Computed values

With harmonic transition-state theory on RPBE//rev-vdW-DF2, we obtain for formation of cyclo[CCCHCHCHCH]* and H* from cyclo[CCHCHCHCHCH]* on the Ru(0001) facet a log₁₀ of the forward rate constant kf (s⁻¹) at 200 °C of 8.2, a log₁₀ of the forward rate constant kf (s⁻¹) at 300 °C of 9.2, a log₁₀ of the forward rate constant kf (s⁻¹) at 400 °C of 9.9 and a 300 °C reverse rate constant per site at unit coverages, log10(k/s⁻¹) of 6.9.
Calculations on one impact of a neutral 25 eV Ar atom on (100) surface of silicon, initially bare with p(2×2) buckled dimers, after addition of 13.5 fluorine atoms per square nanometer (incident along the normal, aimed at a point 0.1 Å from the highest Si atom, on a line that passes 1.30 Å from F 0.8 Å above the top and 1.50 Å from F 0.6 Å above the top, slab at 0 K) with PBEsol on r²SCAN geometries (remark: not checked against measurements; one trajectory, not a mean) yield an E_final − E_initial (relaxed slab + outgoing species at rest vs. untouched slab + free projectile) of 1.90 eV.
With LC-ωPBE-D3(BJ)/SMD//B3LYP-D4, we obtain for water-induced Hf–O bond scission in aqueous Hf(OH)₃-OHf(OH)₃ (a molecular model of HfO₂) (hydrolysis in pure H₂O, 3 explicit waters in addition to the reactants) (remark: this method missed its lab check; includes the metal's uptake of water; the metal may hold too few waters; forms with a further bridge, which can be much lower, were left out) a reactant-complex free energy at 25 °C, referenced to the free reactants of -109.7 kJ mol⁻¹, a ΔG‡ (Hf–O cleavage, 25 °C, vs. separated reactants) of -44.4 kJ mol⁻¹ and a relative Gibbs energy of the post-reaction complex (25 °C, separated reactants as zero) of -67.0 kJ mol⁻¹.
With CCSD(T)//ωB97X-D3(BJ), we obtain for the gas-phase dissociative electron attachment e⁻ + SiMe2Cl2 → SiMe2Cl + Cl⁻ (remark: not checked against measurements) a thermodynamic threshold (T = 0 K) of 1.41 eV.
With HSE06 on r²SCAN geometries, we obtain for an H atom (neighbours Ga at 1.67 Å (which has 3 O), In at 1.97 Å (5 O); nearest O at 2.71 and 2.73 Å) at an O vacancy holding one H (charge -1; as H on metal; the missing O was bonded to 2 In and 2 Ga; nearest metals Ga at 2.0 Å, In at 2.2 Å, In at 2.4 Å, Ga at 2.5 Å and Ga at 3.3 Å) in amorphous In-Ga mixed oxide with a molar In-to-Ga ratio of 3:1 (remark: such values missed their lab check, which had only other elements; a learned potential made the glass; it may ionize in a larger cell; metals trap two of the electrons, and in HSE06 such forms are almost never as stable as charge +1; includes a lasting rearrangement of the glass) a ²H C_Q of 0.071 MHz and an asymmetry parameter of the nuclear quadrupole interaction of 0.27.
With r²SCAN with half a core hole, we obtain for an O atom (of a hydroxyl; neighbours Zn at 1.97 Å (which has 4 O), In at 2.12 Å (6 O); H at 0.971 Å; 0.97 Å from the defect) at interstitial H (charge +1; as a hydroxyl; nearest metals Zn at 2.4 Å, In at 2.7 Å, Zn at 2.9 Å, Ga at 3.0 Å and Zn at 3.0 Å) in amorphous InGaZnO₄ quenched at 3 K/ps (broadening width 1 eV, energies corrected to reproduce the experimental peak in ZnO) (remark: not checked against measurements; a learned potential made the glass; includes a lasting rearrangement of the glass) a σ_peak (O K-edge absorption, 1st of 3 peaks) of 1.36 Mb, a cross section at the 2nd of 3 maxima in the O K-edge NEXAFS of 0.56 Mb and an absolute height of the 3rd of 3 oxygen K-edge absorption peaks of 0.53 Mb.
With r²SCAN-D4//ωB97X-D3(BJ), we obtain for the gas-phase ligand-exchange reaction Al(CH₃)₂Cl + Zn(C₂H₅)₂ → Al(C₂H₅)(CH₃)₂ + Zn(C₂H₅)Cl (remark: not checked against measurements) a ΔH_rxn at 298 K of 13.6 kJ mol⁻¹.
Calculations on a P-for-O substitution in monoclinic hafnium(IV) oxide (O site, CN = 3 (Hf), d_avg = 2.08 Å, M = 0 μB (q = +3), 1 μB (q = +2), metastable at q = +3) with DFT-HSE06 (remark: it has rearranged away from the named sites; one charge is never the lowest (negative U)) yield a (3+/2+) CTL above the VBM of 3.08 eV and a (3+/2+) CTL below the CBM of 2.64 eV.
Calculations on the reaction C-H* + RuO4 → C-(RuO4·H)* at a full inhibitor layer of methanesulfonic acid (bound by MeSO3H + OH* → CH3SO3* + H2O; 0.7 per nm²) on methylated amorphous SiO2 (a model of SiOCH), with 2.8 Si-CH3 and 1.4 OH per nm² (1.45 nm² cell, gas at 10 Pa) with transition-state theory on HSE06-D3(BJ)//r²SCAN+rVV10 (remark: not checked against measurements; one patch of a glass that a learned potential made; the slab may have a lower form; with estimated vibrations) yield a kB T² d ln k/dT for the reaction from the adsorbed state at 250 °C of 1.17 eV, a common logarithm of the forward reaction rate coefficient (per second, from the adsorbed state) at 250 °C of 0.4, a log10 of the backward rate constant (s⁻¹) at 250 °C of -6.7 and a lg(rf / s⁻¹) per site, reverse reaction excluded, T = 250 °C of -5.9.
With PBEsol with spin–orbit coupling + Landauer transport, we obtain for the (112̄2) symmetric tilt grain boundary about the [11̄00] axis in hcp Hf (remark: the same calculation in r2SCAN missed its lab check) a Sharvin-corrected specific resistance of 3.10 fΩ m², a mean electron reflection probability of 62.2 % and a Landauer–Büttiker conductance per unit area of 0.2007 ×10¹⁵ S/m².
Calculations on the gas-phase dissociation nacnac⁺ (rearranged) → CH3NC(CH3)CHC(CH3)N + CH3⁺ (parent molecule: the neutral radical of the N,N'-dimethyl-2,4-pentanediiminato ligand) with ωB97M-V//ωB97X-D3(BJ) (remark: not checked against measurements) yield a dissociation energy (T = 0 K) of 8.37 eV.
With TASK on r²SCAN geometries, we obtain for In-doped SiGe (F-43m, 7.3×10²⁰ cm⁻³, 3.12% of Ge sites substituted) (ordered alloy, periodically repeated neutral dopants, lattice constants fixed at the undoped r2SCAN values, no SOC) (remark: the same calculation in HSE06 missed its lab check) a calculated Eg(charged) − Eg(neutral) for the undoped host with as many holes in jellium of 0.018 eV, a hole optical effective mass (undoped host, same hole concentration, jellium background) of 0.294 m_0 and a bare plasma energy of the undoped host with the same number of holes in jellium of 1.85 eV.
Calculations on a Zn atom (bonded to 4 O at 1.94 to 2.05 Å) in a-In–Ga–Zn–O with cation ratio In:Ga:Zn = 1:1:2 (quenched sample no. 1, free of defects) with LAK on r²SCAN geometries (remark: such values missed their lab check; a learned potential made the glass) yield a QCC C_Q for Zn-67 of 18.2 MHz.
Calculations on the aqueous cleavage of the Ti-N bond of Ti(OH)3-NHTi(OH)3 (a cluster model of the oxidised surface of a nitride of Ti) by Cl⁻ (3 further explicit waters, etchant at 1 mol/L, a path on which the metal first binds the new group) with LC-ωPBE-D3(BJ)/SMD//B3LYP-D4 (remark: this method missed its lab check; includes the metal's uptake of water; the metal may hold too few waters; forms with a further bridge, which can be much lower, were left out) yield a relative Gibbs energy of the post-reaction complex (25 °C, separated reactants as zero) of -61.3 kJ mol⁻¹.
Calculations on the intrinsic stacking fault on (111) in BAs (space group F-43m) (with 10×10²⁰ free holes per cm³) with DFT-r2SCAN (remark: not checked against measurements) yield a planar fault energy of 52.6 mJ/m².
Calculations on the reaction Si-O + HCl → Si-Cl + H-O of one molecule with one Si-O bond in OSG network (SiCOH) of composition Si₃₂C₁₆O₄₈H₃₂ whose bridging units are 25% CH₂ (site selected as typical, Si–O distance 1.63 Å, first shell of 3 O and 1 C for the attacked Si and 2 Si for the leaving O, Si–O–Si = 140°) with r²SCAN+rVV10 (remark: the glass is a bond-switching model) yield a calculated band gap Eg at Γ of the pristine host (no molecule present) of 5.35 eV and a calculated Γ-point band gap of the supercell in the pre-reaction complex of 5.35 eV.
Calculations on one Cu atom on a free-standing octahedral (1T) HfS₂ monolayer missing one S atom from the upper face and a nearest S atom from the lower face with rev-vdW-DF2 on r²SCAN+rVV10 geometries (remark: the same calculation in r2SCAN+rVV10 missed its lab check) yield an E_ads at the most favorable site, referenced to the isolated atom, positive for binding of 3.42 eV, a saddle-point energy for permeation relative to the free atom of -2.61 eV, a lowest-energy-site energy with respect to an adatom on the pristine monolayer of -0.88 eV and a transition-state energy of through-layer migration, adatom on the pristine layer as reference of -0.08 eV.
Calculations on (O₂)_i in amorphous In–Ga–Zn–O (In:Ga:Zn = 3:2:1) (void-adjacent site where it sits as triplet O₂ in charge state 0, neither O bonded to a metal) with DFT-r2SCAN (remark: a learned potential made the glass; not checked against measurements, and a related check on crystals missed; one site in one model) yield an effective Hubbard correlation energy U of the defect of 0.23 eV.
With DFT-r2SCAN, we obtain for P-4m2 Si₃Ge with 7.5×10²⁰ B atoms/cm³ occupying 6.25% of the Ge positions (neutral dopants arranged periodically in an ordered alloy, cell fixed to the undoped r2SCAN cell) (remark: not checked against measurements) an average linear lattice strain if the cell were allowed to relax of -0.525 %, a relative change in lattice parameter c on relaxing the cell of -0.514 %, a lattice strain perpendicular to the c axis upon cell relaxation of -0.531 %, a (Δa/a)/N_dopant of -6.97 Å³ and a calculated Eg(strained) − Eg(unstrained) for the dopant-induced lattice strain alone of -0.036 eV.
With ωB97X-D3(BJ), we obtain for gaseous NbO2Cl⁻ (doublet, anion of: chlorodioxoniobium) an energy of zero-point vibrations of 0.172 eV.
With DFT-r2SCAN, we obtain for an O atom (bonded to 2 In and 1 Ga; 3.48 Å from the defect) at interstitial H (charge -1; as a hydroxyl; nearest metals In at 2.6 Å, In at 2.8 Å, Zn at 2.8 Å, In at 2.9 Å and Zn at 3.0 Å) in a-In–Ga–Zn–O with cation ratio In:Ga:Zn = 4:2:3 (remark: such values missed their lab check; a learned potential made the glass; it may ionize in a larger cell; metals trap two of the electrons, and in HSE06 such forms are almost never as stable as charge +1) a nuclear quadrupole coupling constant C_Q of ¹⁷O of 4.77 MHz and an asymmetry parameter of the nuclear quadrupole interaction of 0.66.
Calculations on single hydrogen atom at an oxygen vacancy site in amorphous In-Ga-Zn oxide, cation ratio In:Ga:Zn = 4:1:1 (charge: +1, H–Ga bond: 1.69 Å, H–In bond: 2.08 Å, nearest O to H: 2.53 Å) with DFT-r2SCAN (remark: a learned potential made the glass; this method's wavenumbers just missed their lab check) yield a top harmonic frequency among the H vibrations of 1419 cm⁻¹ and a net atomic charge of H from Bader analysis of -0.48 e.
Calculations on zinc blende Ga₀.₇₅Sc₀.₂₅N doped with 4.17% B on the cation sites (cell and ions relaxed to zero stress, single Ga₃₄Sc₁₂B₂N₄₈ SQS cell) with DFT-PBEsol (remark: the same calculation in HSE06 missed its lab check) yield a calculated band gap (counting any defect levels) of 2.4 eV.
Calculations on the solution equilibrium C₂HF₃O₂ ⇄ C₂F₃O₂⁻ + H⁺ (solvent: water) (ligand, in any protonation state: trifluoroacetate) with PBE0-D3(BJ)/SMD//B3LYP-D4 with no outer waters and a literature proton hydration energy (remark: the same calculation in ωB97M-V/SMD missed its lab check; the method's mean absolute error on like measurements is 3.8 log units) yield an acidity constant pK_a at 25 °C of -0.5.